At the DD-RSH-CAM level, a neutral Rb-site vacancy in Rb$_2$AgCl$_7$ in C2/m, #12 (40-atom supercell) shows a calculated widest DOS gap near the Fermi level E$_F$ of 1.949 eV, a cell spin magnetic moment of 1 μB and a maximum local spin moment of 0.111 μB.
According to DFT (LDA), U3Pt3Sn4 in I-43d (remark: not the ground state) has a density of electronic states g(E) within roughly 0.4 eV on either side of the Fermi level of 2.188 states/eV per atom, a DOS spin polarization near E$_F$ of 42.99 % and a maximum local spin moment of 0.882 μB.
At the DFT-HSE06 level, the (10$\bar{1}$0) surface of Ti$_3$Mo$_3$Al$_2$ in R32, #155 (film 8.1 angstroms in thickness) shows a work function φ of 3.93 eV.
At the DFT-PBEsol level, the (11$\bar{2}$0) surface of TaWMo$_2$P$_4$ in P3m1, #156 (film 4.8 angstroms in thickness) shows a work function φ of 4.59 eV.
At the PET-OMAD-S (machine-learned potential) level, substitutional As on the Ge site in Sc$_4$Ru$_7$Ge$_6$ in Im$\bar{3}$m, #229 (1 out of 12) shows a substitution energy E$_{sub}$ of -0.53 eV.
At the MACE-MPA-0 (machine-learned potential) level, V$_5$Al in Cmmm, #65 shows a polycrystalline shear modulus in the Voigt-Reuss-Hill approximation of 55.74 GPa, a VRH Young's modulus of 149.5 GPa, a ν$_{VRH}$ of 0.341, a speed of sound (longitudinal, polycrystalline) of 6.338 km s⁻¹, an isotropic aggregate V$_S$ of 3.113 km s⁻¹ and an elastic Debye temperature θ$_D$ of 436.5 K.
According to DFT-HSE06, substitutional Al on the Mo site in scheelite-type calcium molybdenum oxide in I4$_1$/a, #88 (dopant: Al, 12.5%) has a unit-cell parameter a of 5.233 Å, a lattice parameter c of 11.49 Å, a mean dopant-site bond length (CN = 4) of 1.769 Å and a lattice volume change on a per-atom basis of -0.008 %.
According to optB88-vdW, the (010) surface of Ga5AlP4As2 in Cm (5.8 Å film) has a calculated minimum vertical band gap of 0.663 eV.
At the DFT-HSE06 level, the (100) surface of TiNbGe in P4/nmm, #129 (film 10.8 angstroms in thickness) shows a density of electronic states g(E) within roughly 0.2 eV on either side of the Fermi level of 0.540 states/eV per atom.
At the DFT-r2SCAN level, Sr$_2$Pd$_2$Ga in Fdd2, #43 shows a density of electronic states g(E) within roughly 0.2 eV on either side of the Fermi level of 0.502 states/eV per atom.
According to HISS, the (110) surface of SrV$_3$O$_8$ in C2/m, #12 (film 4.7 angstroms in thickness) has a calculated bandgap energy of 4.13 eV.
At the BEEF-vdW level, the (001) surface of CaPtGa$_2$ in Cmcm, #63 (film 13.8 angstroms in thickness) (remark: doubtful) shows a density of electronic states g(E) within roughly 0.2 eV on either side of the Fermi level of 0.475 states/eV per atom.
According to TASK, the (001) surface of InAlPSb in P21/m (9.7 Å film) has a work function φ of 4.21 eV.
According to DFT-HSE06, substitutional Sc on the Sr site (4-fold site) in ordered Sr$_{4.5}$Ca$_{0.5}$Si$_3$ in C2/m, #12 (1 out of 18) has a substitution energy E$_{sub}$ of -0.03 eV.
According to HISS, the (100) surface of Nb$_8$Ge in Fmmm, #69 (film 9.2 angstroms in thickness) has a density of electronic states g(E) within roughly 0.2 eV on either side of the Fermi level of 0.826 states/eV per atom.
According to DFT-r2SCAN, a neutral Te-site vacancy (site 1 of 2) in a sheet of copper aluminium ditelluride (36-atom supercell) has an ionization potential of 4.83 eV.
At the vdW-DF3-opt1 level, substitutional Te on the Sb site (site 2 of 2) in In$_4$Ga$_4$As$_5$Sb$_3$ in Amm2, #38 (1 out of 6) (remark: doubtful: it includes the strain energy of another functional's geometry) shows a substitution energy E$_{sub}$ of -0.10 eV.
According to DFT-r2SCAN, Zr substituting for La (site 1 of 2) in La2TaNbO8 in P2 (1 in 4) has a cell spin magnetic moment of 1 μB and a maximum local spin moment of 0.709 μB.
At the DFT-PBEsol level, Pd3Se2 in R3 shows a density of electronic states g(E) within roughly 0.4 eV on either side of the Fermi level of 0.372 states/eV per atom.
According to BLYP, a neutral Mg-site vacancy (site 3 of 3) in Mg$_6$VFeO$_8$ in P4/mmm, #123 (pure-element reservoirs, 32-atom supercell) (remark: doubtful: it includes the strain energy of another functional's geometry) has a defect formation enthalpy ΔH$_f$ of 1.89 eV.
At the DFT-PBEsol level, the (100) surface of ordered Cd$_{0.4}$Zn$_{0.6}$Se in I$\bar{4}$m2, #119 (film 6.1 angstroms in thickness) shows an ionization potential of 5.54 eV.
According to MACE-MPA-0 (machine-learned potential), CsRhSeS in R3m, #160 has a volume per atom of 24.7 Å³/atom.
At the DFT-r2SCAN level, a neutral Mo-site vacancy (site 2 of 4) in TaMo$_{15}$ in Pm$\bar{3}$m, #221 (32-atom supercell) shows a density of electronic states g(E) within roughly 0.4 eV on either side of the Fermi level of 0.576 states/eV per atom.
Experimentally, BaCuSeF (P4/nmm) has a band gap of 3.0 eV (298 K, bulk, undoped). According to HISS+SOC, the (100) surface of BaCuSeF in P4/nmm (6.2 Å film) has a calculated bandgap energy of 2.32 eV.